Calculated properties

## the aqueous cleavage of the Si-N bond of Si(NHSiH3)2(NH2)-NHSiH3 (a cluster model of silicon nitride) by OH⁻ with N(CH3)4⁺, 3 further explicit waters, etchant at 1 mol/L, its parts already together, associative path
PBE0-D3(BJ)/SMD//B3LYP-D4 results
remark: this method missed its lab check; ωB97M-V's Si-N barriers are far below those from measured etch rates
Gibbs energy barrier at 25 °C (largest rise from the reactants or any minimum reached first): 47.6 kJ/mol
log10 of the Eyring rate per bond in s⁻¹ (25 °C, 1 mol/L of preassociated etchant): 4.4

## SiH2CH3–H bond-breaking step SiH3CH3* → SiH2CH3* + H* on Si-terminated NbSi2(10-12) with 3.9 N(CH3)2 nm⁻² preadsorbed, 1.53 nm² cell
r2SCAN+rVV10//rev-vdW-DF2 results
remark: the same calculation in rev-vdW-DF2 missed its lab check on clean surfaces' barriers; an adsorbed state may be short-lived; the layer rearranges into a higher form than its reference, and a lower one may exist
activation barrier from the adsorbed reactant: 0.18 eV

## bare Mo(110), band of the Si-H stretch of SiH bonded to four Mo (one mode per cell) at the reacting site before the step SiH2* → SiH* + H* (earlier: SiH4 dissociates at its bond to H, then the fragment gives H to the face), 1.1 nm² cell
DFT-PBEsol results
remark: such values missed their lab check in r2SCAN+rVV10
harmonic wavenumber: 2118 cm-1

## C in #227, (H(i)–Be(C)) defect complex, in its lowest form at each charge
DFT-HSE06 results
lowest principal value of the elastic dipole (positive if it expands the crystal) (charge 0): 8.9 eV
middle principal value of the elastic dipole (positive if it expands the crystal) (charge 0): 21.8 eV
highest principal value of the elastic dipole (positive if it expands the crystal) (charge 0): 23.4 eV

## 4H-SiC in P63mc, Mg on Si's site next to interstitial F, on the hexagonal site of Si, net spin 1 μB at charge -2 and 0 μB at charge -3
HSE06 + one-dimensional multiphonon theory results
remark: one charge is never the lowest (negative U); the pair isn't bound at some charges; from an extrapolated curve; other routes probably dominate; such values missed their lab check badly, and real capture can be far faster
direct multiphonon capture cross-section at 300 K (hole capture at charge -3): 4.3e-20 cm²
direct multiphonon capture cross-section at 150 K (hole capture at charge -3): 3.7e-20 cm²
direct multiphonon capture cross-section at 450 K (hole capture at charge -3): 1.1e-19 cm²
direct multiphonon capture coefficient at 300 K (hole capture at charge -3): 3.9e-13 cm³/s
activation energy of the capture cross-section near 300 K (hole capture at charge -3): 0.04 eV

## β-Ga2O3 in #12, (Fe(Ga)–Cl(O)) defect complex, charge +1, spin 5/2, on the O site with 3 Ga at a mean 1.91 Å and the Ga site with 6 O at a mean 2.00 Å, about C1 symmetry, nucleus: Cl with 2 Ga at 2.27 to 2.40 Å and 1 Fe at 2.40 Å, part of the defect, 2.4 Å from the atom with the most spin
DFT-HSE06 results
remark: the isotropic part lacks core polarization; in a test radical the isotropic part was over 25% off the all-electron value
isotropic ³⁵Cl hyperfine coupling a: 7.37 MHz
axial ³⁵Cl hyperfine coupling b (A∥ = a + 2b): 2.48 MHz

## amorphous SiO2 on an amorphous InGaZnO4 substrate, O atom (bonded to 2 Si at 1.60 to 1.63 Å with an angle of 158°; 4.6 Å from the defect's centre; 1.3 Å into the amorphous SiO2 from the interface) at an O vacancy with added F (charge +1; 5.7 Å into the amorphous SiO2 from the interface) in a stack
HSE06 ΔSCF results
remark: atoms' shifts narrowly missed their lab check; one small model of the interface
core-level O 1s binding-energy shift (relative to the same atom without the defect): 2.37 eV

## elementary step MoBr4* → MoBr3* + Br* on the Si termination of tetragonal MoSi2(112) at 5.6 nm⁻² I precoverage, 1.24 nm² cell
harmonic transition-state theory on RPBE//rev-vdW-DF2 results
remark: the surface itself rearranges; the layer rearranges into a higher form than its reference, and a lower one may exist; the search may have missed a lower arrangement of the layer; may be too fast, as any rise to the separated fragments isn't counted
log10 of the reaction probability per collision from the gas (300 °C, if the layer doesn't block it): -40.6